First-principles data

Task: estimate the r2SCAN meta-GGA result for Ti₂NiB₂ in P4/mbm.
Answer: reflection dip wavelength λ_dip 660 nm and reflectance at the dip minimum 47 %

Q: What does r2SCAN meta-GGA give for Zr₃Ga in I4/mmm?
A: The reflection dip wavelength λ_dip is 420 nm and the reflectance at the dip minimum is 52 %.

Task: estimate the r²SCAN+rVV10 result for Y₅BiSe₄ in C2/m.
Answer: reflection dip wavelength λ_dip 540 nm and reflectance at the dip minimum 19 %

Task: estimate the r2SCAN meta-GGA result for SrPd3AgIn in P-6m2.
Answer: reflection dip wavelength λ_dip 730 nm and reflectance at the dip minimum 55 %

Q: What does r²SCAN+rVV10 give for Ca4NTe2 in I4/mmm?
A: The reflection dip wavelength λ_dip is 640 nm and the reflectance at the dip minimum is 8 %.

Q: What does r2SCAN meta-GGA give for SrNiSn₂ in Cmcm?
A: The reflection dip wavelength λ_dip is 530 nm and the reflectance at the dip minimum is 40 %.

Task: estimate the r2SCAN meta-GGA result for VRh2Cu in Fm-3m.
Answer: reflection dip wavelength λ_dip 480 nm and reflectance at the dip minimum 68 %

Q: What does r2SCAN meta-GGA give for V₄CrFe in P4/mmm?
A: The reflection dip wavelength λ_dip is 440 nm and the reflectance at the dip minimum is 54 %.

Q: What does r2SCAN meta-GGA give for ZrNiIn₂ in Cmcm?
A: The reflection dip wavelength λ_dip is 390 nm and the reflectance at the dip minimum is 43 %.

Task: estimate the r2SCAN meta-GGA result for Sc2NiAu in Fm-3m.
Answer: reflection dip wavelength λ_dip 400 nm and reflectance at the dip minimum 29 %

Q: What does r2SCAN meta-GGA give for Mg₃Ag₂Au₂ in C2/m?
A: The reflection dip wavelength λ_dip is 600 nm and the reflectance at the dip minimum is 72 %.

Q: What does r2SCAN meta-GGA give for Ag₄Zn₄In in I4/mmm?
A: The reflection dip wavelength λ_dip is 420 nm and the reflectance at the dip minimum is 72 %.

Q: What does r2SCAN meta-GGA give for Mg4Pt15Sn in P4/mmm?
A: The reflection dip wavelength λ_dip is 720 nm and the reflectance at the dip minimum is 61 %.

Q: What does r2SCAN meta-GGA give for Sc₄RhAl in F4̄3m?
A: The reflection dip wavelength λ_dip is 410 nm and the reflectance at the dip minimum is 44 %.

Q: What does r2SCAN meta-GGA give for CeNiGa in P6̄2m?
A: The reflection dip wavelength λ_dip is 570 nm and the reflectance at the dip minimum is 48 %.

Task: estimate the r²SCAN+rVV10 result for AgHg₂GaSe₄ in I4̄2m.
Answer: reflection dip wavelength λ_dip 430 nm and reflectance at the dip minimum 26 %

Q: What does r2SCAN meta-GGA give for MnRhS₄ in P2₁/c?
A: The reflection dip wavelength λ_dip is 490 nm and the reflectance at the dip minimum is 41 %.

Task: estimate the r2SCAN meta-GGA result for ScCu₂Ga in P6₃/mmc.
Answer: reflection dip wavelength λ_dip 670 nm and reflectance at the dip minimum 36 %

Q: What does r²SCAN+U give for Ba₂FeInO₆ in P4/mmm?
A: The reflection dip wavelength λ_dip is 700 nm and the reflectance at the dip minimum is 16 %.

Q: What does r2SCAN meta-GGA give for RhCuZn3 in Cmcm?
A: The reflection dip wavelength λ_dip is 420 nm and the reflectance at the dip minimum is 41 %.

Task: estimate the r2SCAN meta-GGA result for NiAl₈ in I4/mmm.
Answer: reflection dip wavelength λ_dip 450 nm and reflectance at the dip minimum 75 %

Q: What does r2SCAN meta-GGA give for Sc₂InC MAX phase?
A: The reflection dip wavelength λ_dip is 420 nm and the reflectance at the dip minimum is 36 %.

Task: estimate the r2SCAN meta-GGA result for Mg₃Zn₂In₂ in C2/m.
Answer: reflection dip wavelength λ_dip 720 nm and reflectance at the dip minimum 72 %

Task: estimate the r2SCAN meta-GGA result for TiRh3Ga2 in P4/mmm.
Answer: reflection dip wavelength λ_dip 460 nm and reflectance at the dip minimum 47 %

Task: estimate the r²SCAN+rVV10 result for La2MgCBi in P4/mmm.
Answer: reflection dip wavelength λ_dip 740 nm and reflectance at the dip minimum 35 %

Task: estimate the r2SCAN meta-GGA result for La4TaN5 in I4.
Answer: reflection dip wavelength λ_dip 640 nm and reflectance at the dip minimum 13 %

Task: estimate the r2SCAN meta-GGA result for Sc₂Sb in I4/mmm.
Answer: reflection dip wavelength λ_dip 620 nm and reflectance at the dip minimum 32 %

Task: estimate the r2SCAN meta-GGA result for InGaS2 in I4/mcm.
Answer: reflection dip wavelength λ_dip 530 nm and reflectance at the dip minimum 26 %

Task: estimate the r2SCAN meta-GGA result for HfNiCuAl in P-3m1.
Answer: reflection dip wavelength λ_dip 650 nm and reflectance at the dip minimum 44 %

Q: What does r2SCAN meta-GGA give for Y2Pd4InSn3 in P-4m2?
A: The reflection dip wavelength λ_dip is 420 nm and the reflectance at the dip minimum is 37 %.

Q: What does r2SCAN meta-GGA give for Zr₂Pd₂Cu in P4/mbm?
A: The reflection dip wavelength λ_dip is 450 nm and the reflectance at the dip minimum is 48 %.

Q: What does r2SCAN meta-GGA give for Pt₂AgB₂ in I4/mmm?
A: The reflection dip wavelength λ_dip is 740 nm and the reflectance at the dip minimum is 41 %.